DFT results

We ran r2SCAN+rVV10 on a top Sc atom (originally bonded to 6 F) carrying 3 Me2amd (the surface has 3 F fewer; Me2amd = N,N'-dimethylacetamidinate) on ScF3(100) at its sixfold site (1.62 nm² cell) (remark: a state may be metastable) and found that its Bader charge on Sc is 2.10 e, its Σq_Bader over the ligands is -1.69 e, its Δz of the Sc atom (positive outward) is 1.15 angstrom, its shortest bond distance from the Sc atom to the surface is 2.04 angstrom and its Nb(Sc–surface), remaining is 3. We ran DFT-PBEsol on the nonpolar orthorhombic Pbcn polymorph of Hf0.5Zr0.5O2 in which La occupies 3.12% of the metal positions and F occupies 1.56% of the anion positions (relaxed lattice parameters and positions (zero stress), one Zr16Hf15LaO63F SQS, no configurational averaging) (remark: not checked against measurements) and found that its energy difference from the polar Pca2_1 phase, E − E(Pca2_1) is 79.3 meV per formula unit. We ran r2SCAN+rVV10 on a shorted FeCAP made of (001)-oriented Pca21 HfO2 and (111)-oriented, titanium-terminated TiN electrodes (8 cation planes thick, rock-salt TiN strained to fit the film, abrupt single-domain model, polarization counted from cubic fluorite, with 1/2 F added for each outermost cation at its top interface) (remark: not checked against measurements) and found that its difference in average electron barrier height of the two interfaces (polarization up minus down) is -0.36 eV, its [E(P↑) − E(P↓)]/A is -0.19 J/m² and its top-electrode voltage at which both polarization states are equally stable (to first order) is 0.18 V. When the reaction Si(dmae)* + Hdmae(g) → Si(dmae)2* + H* (on O) (dmae = 2-dimethylaminoethoxide) at a top Si atom (originally bonded to 4 O) on amorphous SiO2 containing 1.4 free OH per nm² (1.45 nm² surface cell) is calculated with RPBE//r2SCAN+rVV10 (remark: not checked against measurements; a state may be metastable; another Si also takes a fifth neighbour, which the equation doesn't show; one patch of a glass that a learned potential made; the site is in a strained three-membered ring; the surface is metastable, as it has a lower form), the energy of reaction for ligand uptake is 0.63 eV. When a P atom (in C4H10O2P; bonded to 2 O and C, and to W of the surface) of reacted BuPO3H2 (split into C4H10O2P (on W) and OH (on W)) on bare W(110) (coverage 0.67 per nm²) is calculated with r2SCAN ΔSCF on r2SCAN+rVV10 geometries (remark: not checked against measurements; other products may be lower), the core-level P 2p3/2 binding-energy shift (relative to P bonded to 3 O and C in gaseous BuPO3H2, after adding the adsorbate-free surface's work function) is -2.51 eV, the initial-state part of the P 2p3/2 shift (relative to P bonded to 3 O and C in gaseous BuPO3H2, after adding the adsorbate-free surface's work function) is 0.72 eV and the final-state (screening) part of the P 2p3/2 shift (relative to P bonded to 3 O and C in gaseous BuPO3H2, after adding the adsorbate-free surface's work function) is -3.23 eV. We ran RPBE on r2SCAN geometries on interstitial Ni in IrSi [Pnma] (remark: not checked against measurements) and found that its Ni defect formation energy (reference: elemental bulk Ni) is 0.76 eV. We ran PBEsol on HSE06 geometries on a vacancy–oxygen defect pair (Vac(N)–O(N)) in zinc-blende BN (charge +1, spin 1/2, about Cs symmetry, nucleus: B with 3 N at 1.51 to 1.52 Å, 2.49 Å from the atom with the most spin, mean of 2 alike) (remark: this charge is never the stable one) and found that its ¹¹B Fermi contact term A_iso is 31.3 MHz, its ¹¹B anisotropic hyperfine constant b (A∥ = a + 2b) is 7.20 MHz, its ¹¹B quadrupolar coupling constant CQ is 2.42 MHz and its spin density integrated over the atom's Voronoi cell is 0.101 electrons. We ran RPBE//r2SCAN+rVV10 on the reaction CH3* + H* → CH4(g) (recombinative desorption) at facing atoms of two dimer rows (Si-CH3 and Ge-H) on otherwise clean Si(001) 2×1 (2.36 nm² supercell) (remark: not checked against measurements; a bare dimer is flat rather than buckled in some state; a structure isn't fully relaxed) and found that its reaction energy to the bound products, pre-desorption is 1.34 eV. We ran TASK on r2SCAN+rVV10 geometries on 2H-WSe2 (P63/mmc) with Tc on 4.17% of the W sites (6.7×10²⁰ cm⁻³) (bulk layered crystal, periodic array of neutral dopants, at the undoped r2SCAN+rVV10 lattice, site symmetry mm2, no spin-orbit coupling) (remark: not checked against measurements; another form is close in energy, and other methods may prefer it) and found that its calculated mean energy of the majority-spin in-gap impurity band above the valence band maximum is 0.83 eV, its calculated bottom of the majority-spin impurity band in the band gap, measured from the valence band maximum is 0.67 eV, its calculated energy from the top of the valence band to the top of the majority-spin impurity band within the bandgap is 0.90 eV, its proportion of majority-spin in-gap impurity band states occupied by electrons is 100 %, its dopant (Tc) contribution to the spin-majority defect band in the gap is 32 % and its proportion of the impurity-induced majority-spin gap states on the technetium atom's nearest neighbours is 15 %. We ran DFT-HSE06 on a fluorine–chlorine defect pair (F(i)–Cl(C)) in 4H-SiC [P63mc] (4H polytype, charge +1, spin 1/2, on the hexagonal site of C, about C1 symmetry, nucleus: F with 1 Si at 1.75 Å, part of the defect, 2.81 Å from the atom with the most spin) and found that its spin density integrated over the atom's Voronoi cell is 0.006 electrons. When chromium incorporated on the tin sublattice (Cr(Sn)) in rutile SnO2 [P42/mnm] (total magnetization (μB): 2 for q = 0, 3 for q = -1) is calculated with HISS, the configuration coordinate displacement ΔQ for the 0/-1 transition is 1.14 amu^½ Å and the largest single-atom relaxation between charge states 0 and -1 is 0.10 angstrom. When a carbon interstitial (C(i)) in Bi3SbTe6 [R-3m] (alloy with an ordered atomic arrangement) is calculated with DFT-HSE06 (remark: a lower state may be missing; a further charge may be stable; this method missed its lab check), the lowest stable charge state q is -2 e.